DFT results

## gaseous TaHCl⁺, triplet, cation of: chlorohydridotantalum
ωB97M-V//ωB97X-D3(BJ) results
remark: the singlet is spin-contaminated, so the true gap is probably about twice this
S–T gap E_singlet − E_triplet (without ZPVE): 0.21 eV

## gaseous MoO(Me-amd)⁻, triplet, anion of: (N,N'-dimethylacetamidinato)oxomolybdenum
B2GP-PLYP-D3(BJ)//ωB97X-D3(BJ) results
remark: the singlet is spin-contaminated, so the true gap is probably about twice this; a ground state's spin is unsure; spin-contaminated
S–T gap E_singlet − E_triplet (without ZPVE): -0.22 eV

## gaseous GeEt⁻, triplet, anion of: ethylgermanium
ωB97M-V//ωB97X-D3(BJ) results
remark: the singlet is spin-contaminated, so the true gap is probably about twice this
S–T gap E_singlet − E_triplet (without ZPVE): 0.20 eV

## gaseous Si(nPr)⁻, triplet, anion of: propylsilicon
r²SCAN-D4//ωB97X-D3(BJ) results
remark: the singlet is spin-contaminated, so the true gap is probably about twice this
S–T gap E_singlet − E_triplet (without ZPVE): 0.16 eV

## gaseous IrMe, name: methyliridium
B2GP-PLYP-D3(BJ)//ωB97X-D3(BJ) results
remark: the singlet is spin-contaminated, so the true gap is probably about twice this
S–T gap E_singlet − E_triplet (without ZPVE): 0.42 eV

## gaseous Co(C2H4)⁻, triplet, anion of: (ethylene)cobalt
r²SCAN-D4//ωB97X-D3(BJ) results
remark: the singlet is spin-contaminated, so the true gap may differ much; a ground state's spin is unsure
S–T gap E_singlet − E_triplet (without ZPVE): 0.25 eV

## gaseous HfCl⁻, triplet, anion of: hafnium monochloride
r²SCAN-D4//ωB97X-D3(BJ) results
remark: the singlet is spin-contaminated, so the true gap is probably about twice this
S–T gap E_singlet − E_triplet (without ZPVE): 0.11 eV

## gaseous Te(OH)⁺, triplet, cation of: hydroxotellurium
PBE0-D3(BJ)//ωB97X-D3(BJ) results
remark: the singlet is spin-contaminated, so the true gap is probably about twice this
S–T gap E_singlet − E_triplet (without ZPVE): 0.30 eV

## gaseous Te(OMe)⁺, triplet, cation of: methoxotellurium
PBE0-D3(BJ)//ωB97X-D3(BJ) results
remark: the singlet is spin-contaminated, so the true gap is probably about twice this
S–T gap E_singlet − E_triplet (without ZPVE): 0.28 eV

## gaseous VS2⁻, triplet, anion of: vanadium disulfide
PBE0-D3(BJ)//ωB97X-D3(BJ) results
remark: the singlet is spin-contaminated, so the true gap is probably about twice this
S–T gap E_singlet − E_triplet (without ZPVE): 0.49 eV

## gaseous IrOF2⁻, triplet, anion of: difluorooxoiridium
PBE0-D3(BJ)//ωB97X-D3(BJ) results
remark: the singlet is spin-contaminated, so the true gap may differ much
S–T gap E_singlet − E_triplet (without ZPVE): 0.17 eV

## gaseous MoCl3(OMe), name: trichloro(methoxo)molybdenum
PBE0-D3(BJ)//ωB97X-D3(BJ) results
remark: the singlet is spin-contaminated, so the true gap is probably about twice this
S–T gap E_singlet − E_triplet (without ZPVE): 0.35 eV

## gaseous ZrMe⁻, triplet, anion of: methylzirconium
B2GP-PLYP-D3(BJ)//ωB97X-D3(BJ) results
remark: the singlet is spin-contaminated, so the true gap is probably about twice this; spin-contaminated
S–T gap E_singlet − E_triplet (without ZPVE): 0.27 eV

## gaseous TaHCl3⁻, triplet, anion of: trichlorohydridotantalum
PBE0-D3(BJ)//ωB97X-D3(BJ) results
remark: the singlet is spin-contaminated, so the true gap is probably about twice this
S–T gap E_singlet − E_triplet (without ZPVE): 0.30 eV

## gaseous TiH2, name: titanium dihydride
ωB97M-V//ωB97X-D3(BJ) results
remark: the singlet is spin-contaminated, so the true gap is probably about twice this
S–T gap E_singlet − E_triplet (without ZPVE): 0.36 eV

## gaseous V(O)Me2⁻, triplet, anion of: dimethyloxovanadium
r²SCAN-D4//ωB97X-D3(BJ) results
remark: the singlet is spin-contaminated, so the true gap is probably about twice this
S–T gap E_singlet − E_triplet (without ZPVE): 0.21 eV

## gaseous CuO2⁻, triplet, anion of: copper dioxide
PBE0-D3(BJ)//ωB97X-D3(BJ) results
remark: the singlet is spin-contaminated, so the true gap is probably about twice this
S–T gap E_singlet − E_triplet (without ZPVE): 0.16 eV

## gaseous Mo(C4H6), name: (butadiene)molybdenum
r²SCAN-D4//ωB97X-D3(BJ) results
remark: the singlet is spin-contaminated, so the true gap is probably about twice this; a ground state's spin is unsure
S–T gap E_singlet − E_triplet (without ZPVE): 0.31 eV

## gaseous NbFCl⁻, triplet, anion of: chlorofluoroniobium
B2GP-PLYP-D3(BJ)//ωB97X-D3(BJ) results
remark: the singlet is spin-contaminated, so the true gap is probably about twice this; a ground state's spin is unsure
S–T gap E_singlet − E_triplet (without ZPVE): 0.23 eV

## gaseous TaBr4⁻, triplet, anion of: tantalum tetrabromide
PBE0-D3(BJ)//ωB97X-D3(BJ) results
remark: the singlet is spin-contaminated, so the true gap is probably about twice this
S–T gap E_singlet − E_triplet (without ZPVE): 0.29 eV

## gaseous ReBr5, name: rhenium pentabromide
B2GP-PLYP-D3(BJ)//ωB97X-D3(BJ) results
remark: the singlet is spin-contaminated, so the true gap is probably about twice this
S–T gap E_singlet − E_triplet (without ZPVE): 0.26 eV

## gaseous TaFCl⁻, triplet, anion of: chlorofluorotantalum
B2GP-PLYP-D3(BJ)//ωB97X-D3(BJ) results
remark: the singlet is spin-contaminated, so the true gap is probably about twice this; a ground state's spin is unsure
S–T gap E_singlet − E_triplet (without ZPVE): 0.21 eV

## gaseous Ti(SH)⁻, triplet, anion of: (sulfanyl)titanium
PBE0-D3(BJ)//ωB97X-D3(BJ) results
remark: the singlet is spin-contaminated, so the true gap is probably about twice this
S–T gap E_singlet − E_triplet (without ZPVE): 0.45 eV

## gaseous MoF3Cl2⁻, triplet, anion of: dichlorotrifluoromolybdenum
r²SCAN-D4//ωB97X-D3(BJ) results
remark: the singlet is spin-contaminated, so the true gap is probably about twice this
S–T gap E_singlet − E_triplet (without ZPVE): 0.38 eV